Calculated properties

* Sc5InN6 [C2/m]: SCAN computed smallest direct gap 1.923 eV
* MoO9W2 [Cmmm], -4.5% (001) biaxial strain: GGA-PBEsol computed smallest direct gap 1.161 eV
* AsBiO4 [Cmcm]: WC computed smallest direct gap 2.170 eV
* ordered WSe1.5Te0.5 [C2/m]: HSEsol computed smallest direct gap 1.613 eV
* B2 BrK: PBE+D3(BJ) computed smallest direct gap 4.370 eV; vs expt.: BrK (rock-salt, Fm-3m): band gap 7.5 eV (approximate)
* MgZnSSe [P3m1]: HSE06@PBE computed smallest direct gap 2.636 eV
* N5Ta3 [Imm2], -3% (001) biaxial strain: r²SCAN computed smallest direct gap 1.780 eV
* W3MoSe6Te2 [Pm], -2.4% biaxial strain in the (001) plane, other dimensions held: GGA-PBE computed smallest direct gap 0.805 eV